Sr5Nb4O15(01-11) (P-3c1, #165), outermost layer SrO2 (out of SrO3), subsurface O (out of SrO3) and O, from the bulk band edges by HSE06 → ionization potential 6.24 eV
ZnBeTe2 (Pmn21, #31), tellurium self-interstitial, at the chemical potential limit most favorable to the defect by r2SCAN+rVV10 with HSE06 band edges → defect formation energy at the valence band maximum (q = +2) 3.17 eV, defect formation energy at the valence band maximum (q = +1) 2.88 eV, defect formation energy at the valence band maximum (q = 0) 2.77 eV, defect formation energy at the valence band maximum (q = -1) 4.77 eV, defect formation energy at the valence band maximum (q = -2) 6.82 eV
wurtz-kesterite Cu2ZnSiS4, fluorine substituting for sulfur, site at 0.62 0.14 0.99, multiplicity 2, Wyckoff letter a by HSE06 → (1+/1-) CTL above the VBM 1.97 eV, (1+/1-) CTL below the CBM 1.08 eV
Ca2W2N5 (C2/m, #12), dilute Hf solute by r2SCAN (remark: it replaces W) → ΔH_sol at saturation 0.78 eV, ΔV on adding the solute 4.2 Å³ per solute atom
MgCd3O4 (P-43m), Li on Mg's site by r2SCAN with HSE06 band edges (remark: further charges may be stable) → unpaired-spin count for q = +1 0.00, unpaired-spin count for q = 0 1, unpaired-spin count for q = -1 0.00
Ba2ScSbO6 (Fm-3m), O vacancy by r2SCAN with HSE06 band edges (remark: further charges may be stable) → ZPL position for electron capture by a center of charge +1 2.90 eV, reorganisation energy λ for electron capture by a centre of charge +1 1.15 eV, mean phonon energy ħω for electron capture at q = +1 61 meV, Huang–Rhys factor (lower bound) for electron capture in the +1 charge state 18.8, classical NMP barrier (e⁻ capture, initial charge state +1) 0.66 eV, free-to-bound emission peak (radiative electron capture, initial q = +1) 1.75 eV
HfO2 (Pca21), La on Hf's site next to Mg on Hf's site by PBE0 (remark: the host may rearrange around La_Hf–Mg_Hf(+1)) → (1+/0) CTL above the VBM 0.98 eV
Ba3In2O6 (I4/mmm, #139), tin substituting for indium, at the chemical potential limit most favorable to the defect by r2SCAN with HSE06 band edges → defect formation enthalpy with the Fermi energy at midgap -0.47 eV
Ag2P3 (C2/m, #12), arsenic substituting for phosphorus, 4i, frac. coords. 0.32 0 0.03, growth conditions minimizing the defect's E_form by r2SCAN with HSE06 band edges → defect formation enthalpy with the Fermi energy at midgap 0.10 eV
AgCuGeSe3(110) (Cc, #9), outermost layer Se, subsurface Cu and, on the other side, outermost layer Cu, subsurface Se by r2SCAN → γ_avg 0.34 J/m2, average of the principal surface stresses (mean of both faces, tension positive) -0.1 N/m
farringtonite-type Co3(PO4)2 (P21/c), (001) surface, ending in half a plane of Co over O, from the bulk band edges by r2SCAN+U → ionization potential 6.92 eV
ordered CuIn0.5Al0.5S2 (I-42m, #121) by r2SCAN → dNN(Al–S) 2.27 Å, dNN(Cu–S) 2.31 Å, dNN(In–S) 2.49 Å